Calculated properties

Q: What does rev-vdW-DF2 give for the band of the O-H stretch of OH bonded to two Hf (3 modes per cell) at the reacting site before the step O-H* + O-Hf(OH)3* → (O)2Hf(OH)2* + H2O (earlier: HfCl4 binds at O-H and loses Cl as HCl, then H2O replaces the grafted group's Cl with OH, releasing HCl (three times)) on hydroxylated ($\bar{1}$11) surface of monoclinic HfO$_{2}$ with 2.3 terminal OH/nm² and 2.3 bridging OH/nm² (computational cell 1.3 nm² in area) (remark: such values missed their lab check in r2SCAN+rVV10)?
A: The harmonic wavenumber (intensity-weighted mean) is 3618 cm-1.

Task: estimate the DFT (PBEsol) result for the band of the Al-O stretch of OH bonded to two Al (3 modes per cell) at the reacting site after the step O-H* + HfCl4 → O-HfCl3* + HCl on hydroxylated α-Al$_{2}$O$_{3}$(0001) slab bearing 15.3 bridging OH per square nanometer of surface (computational cell 1.4 nm² in area) (remark: not checked against measurements; the product may have lower forms; less sure, as it couples to atoms that were held; rough, from few k-points).
Answer: infrared intensity (per cell, summed over both in-plane directions) 540 km/mol

Q: What does DFT (PBEsol) give for a single Zr atom adsorbed on W(100) (remark: the same calculation in r2SCAN+rVV10 missed its lab check on barriers)?
A: The hopping diffusion barrier in the easiest direction is 1.206 eV and the hopping diffusion barrier in the second easiest direction is 1.242 eV.

Task: estimate the r2SCAN meta-GGA result for PtAl2 (space group Fm-3m) (fluorite-type structure, in compression along [111], other stresses relaxed).
Answer: strain energy (at 0.8% compressive strain) 0.5 meV/atom, strain energy (at 2% compressive strain) 2.9 meV/atom, strain energy (at 4% compressive strain) 11.8 meV/atom and strain energy (at 6% compressive strain) 27.9 meV/atom

Q: What does r²SCAN-D4/SMD//B3LYP-D4 give for the aqueous cleavage of the Si-O bond of Si(OH)3-OPO(OH)2 (a cluster model of phosphosilicate glass) by HF with HCl (associative alternative to the most favorable pathway found, 1 M etchant as a preformed complex, 3 added explicit waters) (remark: this method missed its lab check)?
A: The Gibbs energy barrier at 25 °C (largest rise from the reactants or any minimum reached first) is 45.8 kJ/mol.

Q: What does harmonic transition-state theory on rev-vdW-DF2 give for the reaction of adsorbed cyclo[CH$_{2}$CH$_{2}$CHCHCH$_{2}$CHCHCH] with adsorbed O to adsorbed cyclo[CCHCH$_{2}$CH$_{2}$CHCHCH$_{2}$CH] and OH on Pt(111) (remark: this method missed its lab check on barriers)?
A: The log10 of the forward rate constant in s⁻¹ (200 °C, per site at unit coverages) is -1.9, the log10 of the forward rate constant in s⁻¹ (300 °C, per site at unit coverages) is 0.7, the log10 of the forward rate constant in s⁻¹ (400 °C, per site at unit coverages) is 2.6 and the log10 of the backward rate constant in s⁻¹ (300 °C, per site at unit coverages) is 0.9.

Q: What does DFT (PBEsol) give for Sc-doped tetragonal (P42/nmc) Hf$_{0.75}$Zr$_{0.25}$O$_{2}$ with Sc on 12.5% of cation sites and compensating vacancies on 3.12% of O sites (cell and ions relaxed to zero stress, single Hf$_{21}$Zr$_{7}$Sc$_{4}$O$_{62}$ SQS cell) (remark: the same calculation in r2SCAN+rVV10 missed its lab check; the tetragonal cell is distorted, and is tetragonal only on average)?
A: The mean static permittivity (at fixed strain) is 38.9, the lowest principal static permittivity (at fixed strain) is 26.1, the middle principal static permittivity (at fixed strain) is 41.3 and the highest principal static permittivity (at fixed strain) is 49.2.

Q: What does ωB97M-V//ωB97X-D3(BJ) give for the gas-phase dissociation SiH2(NMe2)⁺ → SiH2 + NMe2⁺ (rearranged) (remark: not checked against measurements)?
A: The dissociation energy at 0 K is 2.42 eV.

Q: What does rev-vdW-DF2 give for Rh(MeCp)(chd) adsorbed on Rh(111) precovered with 10.2 H per nm² (1.57 nm² cell, chd: 1,3-cyclohexadiene)?
A: The shortest bond from adsorbate C to surface Rh is 2.28 Å, the longest Rh-C bond length within the adsorbate is 2.37 Å and the longest C-C bond length within the adsorbate is 1.54 Å.

Task: estimate the DD-PBE0 on HSE06 geometries result for an interstitial molybdenum atom in 4H-SiC (4H polytype, charge +3, spin 3/2, about C3v symmetry, nucleus: Mo with 6 C at 2.11 to 2.32 Å and 6 Si at 2.27 to 2.56 Å, part of the defect and with the most spin) (remark: not checked against measurements; the ground state is unsure).
Answer: quadrupole coupling eQVzz/h of ⁹⁵Mo -1.12 MHz

Q: What does harmonic transition-state theory on rev-vdW-DF2 give for the reaction Ir(CH2CHCH2)3* → Ir(CH2CHCH2)2(CH2CCH2)* + H* on Ir(211) precovered with 7.7 CO per nm² (1.82 nm² cell) (remark: this method missed its lab check on clean surfaces' barriers; any barrier to entering the layer is left out; may be too fast, as any rise to the separated fragments isn't counted)?
A: The log10 of the reaction probability per collision from the gas (300 °C, if the layer doesn't block it) is 0.0.

Q: What does r2SCAN meta-GGA give for a silver substitutional on nickel in Ni$_{2}$Si (space group #62) (energetically preferred site among the inequivalent ones) (remark: not checked against measurements)?
A: The solution energy (against bulk Ag and bulk Ni) is 2.07 eV.

Q: What does ωB97M-V//ωB97X-D3(BJ) give for the gas-phase ion-pair dissociation e⁻ + SeCl(NiPr$_{2}$) → Se(NiPr$_{2}$)⁺ + Cl⁻ + e⁻ (remark: not checked against measurements)?
A: The thermochemical threshold energy at 0 K is 6.28 eV.

Q: What does rev-vdW-DF2 give for *(CH$_{3}$)$_{3}$CNH$_{2}$ → *(CH$_{3}$)$_{3}$CNH + *H on N(CH$_{3}$)$_{2}$*-precovered Mo(110), 3.6 N(CH$_{3}$)$_{2}$* nm⁻² (slab area 1.12 × 10⁻¹⁴ cm² per cell) (remark: this method missed its lab check on clean surfaces' barriers; the layer rearranges into a higher form than its reference, and a lower one may exist)?
A: The activation barrier from the adsorbed reactant is 0.79 eV, the energy of the transition state relative to the gas-phase reactant is 0.60 eV and the energy of the transition state less that on the clean surface, both relative to the gas is 1.27 eV.

Q: What does r2SCAN meta-GGA give for an O atom (bonded to 4 In; 2.97 Å from the defect) at an O vacancy (charge +2; the missing O was bonded to 4 In; nearest metals In at 2.2 Å, In at 2.4 Å, In at 2.7 Å, In at 2.8 Å and In at 3.5 Å) in amorphous In-Ga-Zn oxide (In:Ga:Zn = 10:1:1) (remark: such values missed their lab check; a learned potential made the glass)?
A: The quadrupole coupling C_Q of ¹⁷O is 4.24 MHz and the field-gradient asymmetry η is 0.42.

Task: estimate the DD-RSH-CAM result for a palladium substitutional on molybdenum in 3R-MoS$_{2}$ (space group #160) (remark: less sure for a partly filled d or f shell; a charge may not be stable; a lower state may be missing).
Answer: transition level above valence band (-1/-2) 1.09 eV and transition level below conduction band (-1/-2) 0.23 eV

Task: estimate the TASK result for an O vacancy near the interface of amorphous Al2O3 on monolayer MoS2 (3.7 Å into the amorphous Al2O3 from interface 1, at a site bonded to 3 Al) (remark: one site in one model; one charge is only metastable; not converged with the cell's size; the same calculation in HSE06 missed its lab check).
Answer: transition level above valence band of monolayer MoS2 (+1/0) 2.33 eV

Q: What does G0W0@ωB97X-D3(BJ)//ωB97X-D3(BJ) give for gaseous Ga(OH)2 (name: dihydroxogallium) (remark: not checked against measurements)?
A: The binding energy of occupied level 1 (counted from the highest, with levels of like energy grouped) is 8.8 eV, the binding energy of occupied level 2 (counted from the highest, with levels of like energy grouped) is 11.5 eV, the binding energy of occupied level 3 (counted from the highest, with levels of like energy grouped) is 12.1 eV, the binding energy of occupied level 4 (counted from the highest, with levels of like energy grouped) is 12.9 eV, the binding energy of occupied level 5 (counted from the highest, with levels of like energy grouped) is 13.0 eV and the binding energy of occupied level 6 (counted from the highest, with levels of like energy grouped) is 13.8 eV.

Q: What does HSE06 hybrid DFT give for an yttrium substitutional on germanium paired with an yttrium substitutional on germanium in α-quartz GeO$_{2}$ (space group #152) (charge -1, spin 1/2, about C1 symmetry, nucleus: O with 2 Ge at 1.74 to 1.75 Å, 2.65 Å from the atom with the most spin) (remark: this charge is never the stable one)?
A: The isotropic ¹⁷O hyperfine coupling a is -1.77 MHz, the axial ¹⁷O hyperfine coupling b (A∥ = a + 2b) is -6.18 MHz, the quadrupole coupling eQVzz/h of ¹⁷O is -7.68 MHz, the field-gradient asymmetry η is 0.58, the net spin on the atom (in its Voronoi cell) is 0.031 electrons and the net p spin on the atom (in its PAW sphere) is 0.028 electrons.

Task: estimate the HSE06 ΔSCF on r²SCAN geometries result for a Ga atom (neighbours O at 1.79, 1.79, 1.87 and 1.94 Å; nearest metal Ga at 2.69 Å; 2.29 Å from the defect) at interstitial H (charge +1; as a hydroxyl; nearest metals Ga at 2.3 Å, Ga at 2.5 Å, In at 2.5 Å, Ga at 2.6 Å and Ga at 3.0 Å) in In-Ga-O in the amorphous phase (In:Ga at. ratio 1:5) (remark: not checked against measurements; a learned potential made the glass; without the cell's charged background, about 0.2 eV higher per unit of positive charge).
Answer: core-level Ga 2p binding-energy shift (relative to its element's mean in the defect-free film) -0.06 eV

Q: What does PBEsol ΔSCF on r²SCAN+rVV10 geometries give for a surface O atom (bonded to 5 La; 3.3 Å below the adsorbate-free surface's top heavy atom) beside the adsorbed product of the step O-H* + AlMe3 → O-AlMe2* + CH4 on hydroxyl-covered hexagonal La$_{2}$O$_{3}$(0001) bearing 10.0 OH groups per square nanometer (adsorbate coverage of 0.83 per nm²) (remark: its lab check passed, but had no case like this; one of several forms of this termination; the surface is metastable, as it has a lower form; the substrate's O line converged slowly; the product may have lower forms; a little less sure, as it converged slowly)?
A: The core-level O 1s binding-energy shift (relative to the substrate's own line) is -0.45 eV.

Q: What does LDA on r²SCAN+rVV10 geometries give for a ferroelectric o-phase (Pca21) Hf$_{0.5}$Zr$_{0.5}$O$_{2}$ (001) layer between two grounded W (110) contacts (8 cation planes thick, ordered alloy, bcc W strained to fit the film, abrupt single-domain model, polarization counted from cubic fluorite, with V in place of all the outermost cations and 1/2 O added for each outermost cation at its top interface, at the bottom electrode) (remark: the same calculation in r2SCAN+rVV10 missed its lab check; sensitive to spin; includes any change in the interface's bonding)?
A: The change in the electron barrier on polarization switching (pointing away from the electrode minus toward it) is -0.38 eV.

Q: What does r2SCAN meta-GGA give for a magnesium substitutional on copper paired with an oxygen vacancy defect in cuprite (Cu$_{2}$O) (ground-state structure at each charge state q) (remark: not checked against measurements)?
A: The relaxation volume (charge -1, Fermi level at the valence band top) is -29.4 Å³, the relaxation volume (charge -1, Fermi level at the conduction band bottom) is -32.3 Å³, the slope of the formation energy with tensile biaxial strain in the (001) plane (charge -1, Fermi level at the valence band top, minimum over orientations) is -21 meV/%, the slope of the formation energy with tensile biaxial strain in the (001) plane (charge -1, Fermi level at the valence band top, maximum over orientations) is 111 meV/%, the slope of the formation energy with tensile strain under uniaxial stress along [110] (charge -1, Fermi level at the valence band top, minimum over orientations) is -39 meV/% and the slope of the formation energy with tensile strain under uniaxial stress along [110] (charge -1, Fermi level at the valence band top, maximum over orientations) is 71 meV/%.

Task: estimate the r2SCAN meta-GGA result for gallium-doped ZrO$_{2}$, antipolar orthorhombic phase (Pbca), 6.25% of cation sites doped, 1.56% of oxygen sites vacant as compensation (lattice-matched to the polar phase's (001) plane under -1% biaxial strain, own minimum-energy orientation, cation disorder from a single Zr$_{30}$Ga$_{2}$O$_{63}$ SQS) (remark: not checked against measurements).
Answer: shortest edge of the pseudocubic cell 5.011 Å, middle edge of the pseudocubic cell 5.114 Å and longest edge of the pseudocubic cell 5.228 Å